- TaMnGe (No. 189): r2SCAN magnetic moment 0.9 μ_B/atom